DFT results

Formula  Case  Functional  Remark  Result
wurtzite CoO(0001) with 5.7 bridging OH per nm² (a model of cobalt's native oxide)  reaction O-H* + Ru(EtCp)2 → O-Ru(EtCp)* + EtCpH (Ru(EtCp)2 = bis(ethylcyclopentadienyl)ruthenium) at a full inhibitor layer of 3-hexyne (bound by hexyne + H* → C6H11*; 2.8 per nm²), less one molecule per cell,, 1.40 nm² cell  optB88-vdW//r2SCAN+rVV10  not checked against measurements; this method nearly closes the oxide's gap  apparent activation energy relative to the separated reactants 1.51 eV; activation energy from the adsorbed state 2.67 eV; TS energy on the inhibited surface relative to that on the uninhibited surface, each at its best site 0.88 eV; reaction energy with the products still adsorbed, referenced to the separated reactants 0.64 eV; overall reaction energy, separated reactants to separated products 1.05 eV
clean, unfunctionalized surface of amorphous Al2O3  reaction Ru(EtCp)2 → Ru(EtCp)* + EtCp* (Ru(EtCp)2 = bis(ethylcyclopentadienyl)ruthenium) at a full inhibitor layer of aniline (bound by aniline → C6H6N* + H*; 2.7 per nm²), less one molecule per cell,, 1.11 nm² supercell  ωB97M-V//r2SCAN+rVV10  not checked against measurements; one patch of a glass that a learned potential made  reaction energy with the products still adsorbed, referenced to the separated reactants 2.34 eV
amorphous Ta2O5 with 4.7 OH per nm², carrying the product of O-H* + MoO2Br2 → O-MoO2Br* + HBr  reaction MoO2Br* + H2 → MoHO2* + HBr, 1.27 nm² cell  ωB97M-V//r2SCAN+rVV10  not checked against measurements; one patch of a glass that a learned potential made; the precursor's own reaction is doubtful; the slab has a lower form  apparent activation energy relative to the separated reactants 1.60 eV; reaction energy with the products still adsorbed, referenced to the separated reactants 1.00 eV; overall reaction energy, separated reactants to separated products 1.29 eV; E_des of the gaseous product 0.29 eV
bare W(110)  reaction HfCp2Me2 → Hf(C5H5)2Me* + Me* (HfCp2Me2 = bis(cyclopentadienyl)dimethylhafnium) at a full inhibitor layer of butanethiol (bound by BuSH → C4H9S* + ½ H2; 6.1 per nm²), 1.48 nm² cell  rev-vdW-DF2//r2SCAN+rVV10  not checked against measurements; a surface atom is drawn up, over an unknown barrier; from a constrained structure, not a true saddle  apparent activation energy relative to the separated reactants 8.12 eV; activation energy from the adsorbed state 8.52 eV
clean copper (111) surface  reaction Si2Cl6 → Si2Cl5* + Cl* at a full inhibitor layer of aniline (bound by aniline → C6H6N* + ½ H2; 5.4 per nm²), 1.48 nm² slab cell, gas phase at 10 Pa  transition-state theory on r2SCAN+rVV10  not checked against measurements; a surface atom is drawn up, over an unknown barrier; from a constrained structure, not a true saddle; its electronic state is in doubt; the final products' energy is unknown; with estimated vibrations  base-10 logarithm of the per-site net rate in s⁻¹ at 250 °C, assuming no competing reactions -38.9; base-10 logarithm of the per-site net rate in s⁻¹ at 400 °C, assuming no competing reactions -30.2; base-10 logarithm of the per-site net rate in s⁻¹ at 550 °C, assuming no competing reactions -24.7
methylated amorphous SiO2 as a model for SiOCH, with 2.8 Si–CH3 nm⁻² and 1.4 OH nm⁻²  dimethylamine adsorbed on a full inhibitor layer of (dimethylamino)trimethylsilane (bound by SiMe3(NMe2) + H* → SiC3H9* + C2H7N; 0.7 per nm²), 1.45 nm² supercell  optB88-vdW//r2SCAN+rVV10  r2SCAN+rVV10 missed its lab check on layers' densities and losses; one patch of a glass that a learned potential made; the slab may have a lower form  molecular ΔE_ads (negative for binding) -0.46 eV
W-terminated WC(0001), bare  reaction MoO2Cl2 → MoO2Cl* + Cl*, 0.88 nm² slab cell, gas phase at 10 Pa  transition-state theory on optB88-vdW//r2SCAN+rVV10  r2SCAN+rVV10 missed its lab check on sticking probabilities; a bond of the adsorbed molecule is much longer than in the gas; a lower, reacted state exists; a structure isn't fully relaxed; an upper limit; no saddle was found  base-10 logarithm of the per-site net rate in s⁻¹ at 150 °C, assuming no competing reactions 4.3; base-10 logarithm of the per-site net rate in s⁻¹ at 250 °C, assuming no competing reactions 4.2; base-10 logarithm of the per-site net rate in s⁻¹ at 350 °C, assuming no competing reactions 4.2; base-10 logarithm of the per-site net rate in s⁻¹ at 450 °C, assuming no competing reactions 4.1
a-TiO2/O-MoO2(acac)* with 4.1 OH nm⁻², formed via O-H* + MoO2(acac)2 → O-MoO2(acac)* + Hacac  H2 adsorbed, 1.46 nm² slab cell, gas phase at 10 Pa  transition-state theory on HSE06-D3(BJ)//r2SCAN+rVV10  not checked against measurements; one patch of a glass that a learned potential made; the precursor's own reaction is doubtful  common logarithm of the fraction of sites occupied by the intact molecule at equilibrium at 250 °C, disregarding reactions -7.9
a-Si3N4 with an areal density of 4.3 per nm² for NH2 and 4.3 per nm² for NH  reaction [C6H5O]* + Ru(EtCp)2 → EtCp* + [C6H5O]Ru(EtCp) (Ru(EtCp)2 = bis(ethylcyclopentadienyl)ruthenium) at a full inhibitor layer of phenol (bound by phenol → C6H5O* + H*; 1.7 per nm²), less one molecule per cell,, 1.16 nm² slab cell, gas phase at 10 Pa  transition-state theory on HSE06-D3(BJ)//r2SCAN+rVV10  not checked against measurements; from a constrained structure, not a true saddle; its edge-sharing tetrahedra may be unusually reactive; one patch of a glass that a learned potential made; the slab has a lower form; with estimated vibrations  decadic logarithm of the rate coefficient in s⁻¹ for reaction out of the adsorbed state at 250 °C -42.6
Si(110):H with one Si–H bond per top-layer atom  reaction Si3H8 → SiH(SiH3)2* + H* (opening one of the surface's Si-Si bonds), 1.25 nm² supercell  r2SCAN+rVV10  not checked against measurements  reaction energy with the products still adsorbed, referenced to the separated reactants 0.71 eV
amorphous HfO2 with 6.7 OH per nm²  reaction O-[C4H12NSi]* + HfCp(OMe)3 → O-Hf(C5H5)(OMe)2* + [C4H12NSi]OMe (HfCp(OMe)3 = (cyclopentadienyl)trimethoxohafnium) at a full inhibitor layer of bis(dimethylamino)dimethylsilane (bound by SiMe2(NMe2)2 + H* → SiC4H12N* + C2H7N; 1.7 per nm²), 1.19 nm² cell, gas at 10 Pa  transition-state theory on rev-vdW-DF2//r2SCAN+rVV10  not checked against measurements; a higher saddle may lie on the way; no saddle was found; one patch of a glass that a learned potential made; the products lie above the transition state; with estimated vibrations  base-10 logarithm of the per-site net rate in s⁻¹ at 150 °C, assuming no competing reactions -9.1; base-10 logarithm of the per-site net rate in s⁻¹ at 250 °C, assuming no competing reactions -8.5; base-10 logarithm of the per-site net rate in s⁻¹ at 350 °C, assuming no competing reactions -8.1
native oxide of molybdenum, modeled as amorphous MoO3 with 4.1 OH per nm²  reaction C4H9S* + H2 → BuSH + H* at a full inhibitor layer of butanethiol (bound by BuSH + OH* → C4H9S* + H2O; 4.1 per nm²), 1.46 nm² supercell  rev-vdW-DF2//r2SCAN+rVV10  r2SCAN+rVV10 missed its lab check on layers' densities and losses; a lower path may exist; one patch of a glass that a learned potential made  activation energy from the adsorbed state 1.42 eV; apparent activation energy relative to the separated reactants 1.35 eV
clean NiAl(110)  reaction Hf(OtBu)4 → C16H35HfO4* + H* (by C-H scission; Hf(OtBu)4 = tetrakis(tert-butoxo)hafnium), 0.92 nm² slab cell, gas phase at 10 Pa  transition-state theory on rev-vdW-DF2//r2SCAN+rVV10  this method missed its lab check on sticking probabilities; crowded by its periodic images  Arrhenius parameter E_a for the rate constant from the adsorbed state at 250 °C 0.82 eV; decadic logarithm of the rate coefficient in s⁻¹ for reaction out of the adsorbed state at 250 °C 4.9; log10 of the back-reaction rate constant in s⁻¹ at 250 °C 10.9; log10 γ (γ = reaction probability per collision) at 250 °C -5.2
bare c-TaN(100) (distorted)  full inhibitor layer of butylphosphonic acid (bound by BuPO3H2 → PC4H10O3* + ½ H2), surface cell area 1.54 nm², 5.2 molecules nm⁻²  r2SCAN+rVV10  its electronic state is in doubt; r2SCAN+rVV10's magnetism here may be an artefact  mean surface-adsorbate O-Ta bond length 2.13 Å; average Bader charge on each molecule's largest adsorbed fragment -0.70 e; difference in cell dipole moment, inhibited minus uninhibited surface (positive if its positive end points outward) 0.45 e Å
clean ruthenium (0001) surface  bis(cyclopentadienyl)dimethylhafnium adsorbed on a full inhibitor layer of acetylacetone (enol) (bound by Hacac → C5H7O2* + ½ H2; 2.5 per nm²), 1.57 nm² supercell  optB88-vdW//r2SCAN+rVV10  not checked against measurements  molecular ΔE_ads (negative for binding) -1.10 eV
hydroxylated w-ZnO(0001) with 5.6 bridging OH nm⁻²  reaction MoCl5 → MoCl4* + Cl* at a full inhibitor layer of aniline (bound by aniline + OH* → C6H6N* + H2O; 4.9 per nm²), less one molecule per cell,, 1.44 nm² supercell  HSE06-D3(BJ)//r2SCAN+rVV10  not checked against measurements; in the adsorbed product the ligand only bridges to the surface; its electronic state is in doubt; other bonds change too; the inhibitors move aside, over an unknown barrier; the polar slab has an unscreened field  reaction energy with the products still adsorbed, referenced to the separated reactants -1.69 eV
bare TiN(100)  reaction Mo(CO)6 → Mo(CO)5* + CO* at a full inhibitor layer of butyltrihydroxysilane (bound by Si(nBu)(OH)3 → SiC4H11O3* + ½ H2; 5.6 per nm²), less one molecule per cell,, 1.78 nm² cell, gas at 10 Pa  transition-state theory on r2SCAN+rVV10  not checked against measurements; a surface atom is drawn up, over an unknown barrier; from a constrained structure, not a true saddle; its electronic state is in doubt; the final products' energy is unknown; with estimated vibrations  base-10 logarithm of the per-site net rate in s⁻¹ at 150 °C, assuming no competing reactions -65.2; base-10 logarithm of the per-site net rate in s⁻¹ at 250 °C, assuming no competing reactions -53.1; base-10 logarithm of the per-site net rate in s⁻¹ at 350 °C, assuming no competing reactions -44.8
clean (100) surface of Si0.5Ge0.5 with p(2×2) ordering of buckled dimers  reaction Si3H8 → SiH2(SiH3)* + SiH3*, 1.22 nm² supercell  r2SCAN+rVV10  not checked against measurements; one random arrangement of the alloy  reaction energy with the products still adsorbed, referenced to the separated reactants -2.46 eV
H-terminated Ge(100)-(2×1), one H per surface dimer atom  reaction Ge-H* + MoCl5 → Ge-MoCl4* + HCl, 1.28 nm² supercell  rev-vdW-DF2//r2SCAN+rVV10  r2SCAN+rVV10 missed its lab check on barriers; an electron probably moves on adsorption  activation energy from the adsorbed state 0.53 eV
bare Mo(110)  reaction Mo(cht)(CO)3 → Mo(cht)(CO)2* + CO* (Mo(cht)(CO)3 = tricarbonyl(cycloheptatriene)molybdenum) at a full inhibitor layer of aniline (bound by aniline → C6H6N* + ½ H2; 2.6 per nm²), 1.54 nm² cell, gas at 10 Pa  transition-state theory on rev-vdW-DF2//r2SCAN+rVV10  not checked against measurements; from a constrained structure, not a true saddle; its electronic state is in doubt; the top is only an upper limit; the top may be a constrained point on the way into the layer; with estimated vibrations  Arrhenius parameter E_a for the rate constant from the adsorbed state at 250 °C 2.55 eV; decadic logarithm of the rate coefficient in s⁻¹ for reaction out of the adsorbed state at 250 °C -14.9
non-crystalline RuO2 skin on Ru(0001) carrying 3.8 OH groups per nm² (native oxide of ruthenium, modelled)  tetrakis(dimethylamido)hafnium adsorbed on a full inhibitor layer of acetylacetone (enol) (bound by Hacac + OH* → C5H7O2* + H2O; 2.5 per nm²), less one molecule per cell,, 1.57 nm² supercell  transition-state theory on rev-vdW-DF2//r2SCAN+rVV10  not checked against measurements; its electronic state is in doubt; one patch of a glass that a learned potential made; with estimated vibrations  activation energy for molecular desorption from the Arrhenius equation at 250 °C 1.21 eV; log10 k_des (k_des in s⁻¹) for desorption of the intact molecule at 150 °C 4.7; log10 k_des (k_des in s⁻¹) for desorption of the intact molecule at 250 °C 7.4; log10 k_des (k_des in s⁻¹) for desorption of the intact molecule at 350 °C 9.3
clean cobalt (0001) surface  tricarbonyl(trimethylenemethane)ruthenium adsorbed on a full inhibitor layer of butylphosphonic acid (bound by BuPO3H2 → PC4H10O3* + ½ H2; 5.4 per nm²), less one molecule per cell,, 1.47 nm² supercell  r2SCAN+rVV10  not checked against measurements  molecular ΔE_ads (negative for binding) -0.55 eV
bare Pt(111)  reaction C5H14NSi* → CH2* + C4H12NSi* at a full inhibitor layer of (dimethylamino)trimethylsilane (bound by SiMe3(NMe2) → SiC5H14N* + ½ H2; 1.8 per nm²), 1.67 nm² cell  transition-state theory on optB88-vdW//r2SCAN+rVV10  r2SCAN+rVV10 missed its lab check on layers' densities and losses; faster ways of decomposing weren't searched; the product can fall back, so it assumes a further step that takes 1 s; the products may lie far above their lowest places; with estimated vibrations  base-10 logarithm of the per-site net rate in s⁻¹ at 150 °C, assuming no competing reactions -1.1; base-10 logarithm of the per-site net rate in s⁻¹ at 250 °C, assuming no competing reactions -1.0; base-10 logarithm of the per-site net rate in s⁻¹ at 350 °C, assuming no competing reactions -0.9; base-10 logarithm of the per-site net rate in s⁻¹ at 450 °C, assuming no competing reactions -0.9
clean iridium (111) surface  tricarbonyl(trimethylenemethane)ruthenium adsorbed on a full inhibitor layer of (dimethylamino)trimethylsilane (bound by SiMe3(NMe2) → SiC5H14N* + ½ H2; 1.9 per nm²), 1.59 nm² supercell  optB88-vdW//r2SCAN+rVV10  not checked against measurements; it binds more strongly between the inhibitors  molecular ΔE_ads (negative for binding) -0.77 eV
amorphous WO3 with 4.1 OH per nm² (a model of tungsten's native oxide), carrying the product of O-H* + Mo(MeCp)(CO)2(NO) → O-Mo(CO)2(NO)* + MeCpH  H2 adsorbed, 1.46 nm² supercell  rev-vdW-DF2//r2SCAN+rVV10  not checked against measurements; includes a rearrangement of the surface; one patch of a glass that a learned potential made; the precursor's own reaction is doubtful  molecular ΔE_ads (negative for binding) -0.40 eV